Computed values

CH3CNC* → CH3C* + CN* on Ni-terminated δ-Ni2Si(100) (b < a < c) was studied in harmonic transition-state theory on rev-vdW-DF2 (remark: this method missed its lab check on barriers), where its log10 of the forward rate coefficient in s⁻¹ at 200 °C equals 5.8, its log10 of the forward rate coefficient in s⁻¹ at 300 °C equals 7.1, its log10 of the forward rate coefficient in s⁻¹ at 400 °C equals 8.0 and its log10 of the site-normalized backward rate constant in s⁻¹ at unit coverages, 300 °C equals 2.8. A surface O atom (bonded to H and Si, and to Hf of the adsorbate; level with the adsorbate-free surface's top heavy atom) beside the adsorbed product of the step O-HfCl3* + O → O-HfOCl2* + Cl (earlier: HfCl4 binds at O-H and loses Cl as HCl) on (101) surface of α-cristobalite SiO2 with a single-silanol density of 4.9 nm⁻² (adsorbed at an areal density of 0.61/nm²) was studied in PBEsol ΔSCF on r2SCAN+rVV10 geometries (remark: its lab check passed, but had no case like this; the product may have lower forms), where its O 1s XPS binding energy referred to the vacuum level of the surface before adsorption and calibrated to a single measured peak equals 539.72 eV and its binding energy offset of the oxygen 1s photoemission peak from the substrate's own peak equals 1.78 eV.